{"compound": "CdCu2I4", "space_group": "I-42m", "method": "DD-r²SCANH with spin-orbit coupling", "excess of the least direct gap over the band gap by DD-r2SCANH [eV]": 0.00}